Computed values

NbSTe [#160], atomically thin sheet, 2 layers; MS2 (remark: doubtful); E_vac − E_F: 5.05 eV
TiCuAl [P3m1], (11-20) surface, 5.6 Å film; rev-vdW-DF2; E_vac − E_F: 3.96 eV
GeSi4C [#8], (010) surface plane, 5.4 Å film; PBEsol; E_vac − E_F: 4.93 eV
ordered W0.5Mo0.5 [#67], (010) surface plane, 8.9 Å film; PBEsol; E_vac − E_F: 4.78 eV
hcp lanthanum metal, (0001) surface plane, 15.2 Å film; PBE; E_vac − E_F: 3.16 eV; vs experiment: La (α, hexagonal, P63/mmc): work function 3.5 eV
ZrGeSb [#129], (101) surface plane, 13.8 Å film; PBEsol; E_vac − E_F: 4.58 eV
CuNiCo [#156], (11-20) surface plane, 6.3 Å film; PBE; E_vac − E_F: 4.43 eV
PbGe [R-3m], (11-20) surface, 3.4 Å film; PBE; E_vac − E_F: 3.92 eV